DFT results

| Compound | Case | Theory | Remark | Quadrupole coupling C_Q of ⁷¹Ga [MHz] |
|---|---|---|---|---|
| amorphous InGaZnO4 (cooled at 270 K/ps) | Ga atom (bonded to 5 O; 2.58 Å from the defect) at interstitial H (charge -1; as a hydroxyl; nearest metals Ga at 2.2 Å, Ga at 2.3 Å, Ga at 2.6 Å, Zn at 2.7 Å and Ga at 2.8 Å) | LAK on r²SCAN geometries | such values missed their lab check; a learned potential made the glass; metals trap two of the electrons, and in HSE06 such forms are almost never as stable as charge +1; includes a lasting rearrangement of the glass | -21.7 |